{"compound": "Si(NH₂)F₂-NH₂ + H₃O⁺ acid hydrolysis reaction in water (Si–N cleavage, silicon nitride cluster model)", "system": "3 additional explicit water molecules, 1 M etchant, associative mechanism", "method": "r2SCAN-D4/SMD//B3LYP-D4", "remark": "this method missed its lab check; the change with temperature is unreliable; another path, with a much lower barrier, may be taken instead; ωB97M-V's Si-N barriers are far below those from measured etch rates", "log10 of the Eyring rate constant per bond (s⁻¹) at 80 °C and 1 M etchant": 4.5, "log10 of the Eyring rate constant per bond (s⁻¹) at 160 °C and 1 M etchant": 6.2}
{"compound": "Si–N bond-breaking reaction between OH⁻ and a cluster mimicking silicon nitride (Si(NH₂)₂(OH)-NHSiH₃) under aqueous conditions", "system": "3 additional explicit water molecules, 1 M etchant, associative mechanism", "method": "LC-ωPBE-D3(BJ)/SMD//B3LYP-D4", "remark": "this method missed its lab check; the change with temperature is unreliable; ωB97M-V's Si-N barriers are far below those from measured etch rates", "log10 of the Eyring rate constant per bond (s⁻¹) at 80 °C and 1 M etchant": 2.4}
{"compound": "the aqueous oxidation of the Si-H bond of Si-H on the dimer of a nine-atom cage cut from Si(100) and capped with H (a cluster model of silicon) by HO2⁻", "system": "3 further explicit waters, etchant at 1 mol/L, multistep oxidation", "method": "r2SCAN-D4/SMD//B3LYP-D4", "remark": "this method missed its lab check; the change with temperature is unreliable", "log10 of the Eyring rate constant per bond (s⁻¹) at 80 °C and 1 M etchant": 6.1}
{"compound": "the aqueous cleavage of the Si-N bond of SiCl(OH)2-NHSiH3 (a cluster model of nitride with leftover Cl) by H3PO4", "system": "3 further explicit waters, etchant at 1 mol/L, associative path", "method": "r2SCAN-D4/SMD//B3LYP-D4", "remark": "this method missed its lab check; the change with temperature is unreliable; ωB97M-V's Si-N barriers are far below those from measured etch rates", "log10 of the Eyring rate constant per bond (s⁻¹) at 80 °C and 1 M etchant": 5.4, "log10 of the Eyring rate constant per bond (s⁻¹) at 160 °C and 1 M etchant": 4.7}
{"compound": "the aqueous cleavage of the Si-C bond of Si(OH)F2-CH2SiH3 (a cluster model of SiC or SiCO) by water", "system": "3 further explicit waters, in pure water, associative path", "method": "ωB97M-V/C-PCM//B3LYP-D4", "remark": "this method missed its lab check; the change with temperature is unreliable", "log10 of the reaction rate per bond in 1/s from the Eyring equation for pure water at 80 °C": -13.4, "log10 of the reaction rate per bond in 1/s from the Eyring equation for pure water at 160 °C": -10.1}
{"compound": "aqueous cleavage of the Ge-Si bond of Ge(OSiH3)(SiH3)2-SiH3 (a cluster model of SiGe under its native oxide) by HF", "system": "with 3 extra water molecules treated explicitly, 1 mol L⁻¹ etchant, direct pathway involving no adduct", "method": "LC-ωPBE-D3(BJ)/SMD//B3LYP-D4", "remark": "this method missed its lab check; the change with temperature is unreliable; ωB97M-V's barriers for Ge and SiGe are far above those from measured etch rates", "log10 of the Eyring rate constant per bond (s⁻¹) at 80 °C and 1 M etchant": -12.6}
{"compound": "Ge–Ge bond scission in GeH₂(GeH₃)-GeH₃ (Ge cluster model) by aqueous OH⁻ in the presence of N(CH₃)₄⁺", "system": "adduct-free direct pathway, 1 M etchant as a preformed complex, 3 added explicit waters", "method": "LC-ωPBE-D3(BJ)/SMD//B3LYP-D4", "remark": "this method missed its lab check; the change with temperature is unreliable; ωB97M-V's barriers for Ge and SiGe are far above those from measured etch rates", "log10 of the reaction rate per bond in 1/s from the Eyring equation at 80 °C with the preassociated etchant complex at 1 M": -4.5}
{"compound": "Si-N bond scission by aqueous HF in Si(NH₂)₃-N(SiH₃)₂ (a model cluster for Si3N4)", "system": "3 additional explicit water molecules, 1 M etchant, associative mechanism", "method": "ωB97M-V/C-PCM//B3LYP-D4", "remark": "this method missed its lab check; the change with temperature is unreliable; probably overstates the barrier, as another protonated group would leave first; ωB97M-V's Si-N barriers are far below those from measured etch rates", "log10 of the Eyring rate constant per bond (s⁻¹) at 80 °C and 1 M etchant": 1.2}
{"compound": "wet-etch step in which aqueous Cl⁻ breaks the Al-O bond of the Al₂O₃ cluster model Al(OH)₂(H₂O)-OAl(OH)₂(H₂O)", "system": "3 extra explicit H2O, [etchant] = 1 M, incoming ligand coordinates to the metal first", "method": "r2SCAN-D4/SMD//B3LYP-D4", "remark": "this method missed its lab check; the change with temperature is unreliable; the metal has fewer neighbors than in many solids, so may react far more easily than its film; the metal may hold too few waters; ωB97M-V's barriers on metals are below measured ones; forms with a further bridge, which can be much lower, were left out", "log10 of the Eyring rate constant per bond (s⁻¹) at 80 °C and 1 M etchant": 6.0}
{"compound": "the aqueous cleavage of the Si-Si bond of SiF-Si at a corner of a ten-atom cage cut from silicon and capped with H, as on a (111) face (a cluster model of silicon) by water", "system": "3 further explicit waters, in pure water, associative path", "method": "ωB97M-V/C-PCM//B3LYP-D4", "remark": "this method missed its lab check; the change with temperature is unreliable; a lower path may exist", "log10 of the reaction rate per bond in 1/s from the Eyring equation for pure water at 80 °C": -5.2, "log10 of the reaction rate per bond in 1/s from the Eyring equation for pure water at 160 °C": -3.3}
{"compound": "aqueous cleavage of the Si-Si bond of SiH2(OH)-SiH2BH3⁻ (a cluster model of boron-doped silicon) by F⁻", "system": "3 additional explicit water molecules, 1 M etchant, associative mechanism", "method": "DLPNO-CCSD(T)/CBS//B3LYP-D4 plus ωB97M-V/SMD solvation", "remark": "this method missed its lab check; the change with temperature is unreliable; continuum solvation is poor at so high a charge", "log10 of the Eyring rate constant per bond (s⁻¹) at 80 °C and 1 M etchant": -8.2}
{"compound": "the aqueous cleavage of the Si-O bond of Si(OSi(OH)3)(OH)2-OSi(OH)3 (a cluster model of SiO2) by F⁻", "system": "3 further explicit waters, etchant at 1 mol/L, associative path", "method": "PBE0-D3(BJ)/SMD//B3LYP-D4", "remark": "this method missed its lab check; the change with temperature is unreliable", "log10 of the Eyring rate constant per bond (s⁻¹) at 80 °C and 1 M etchant": 3.4}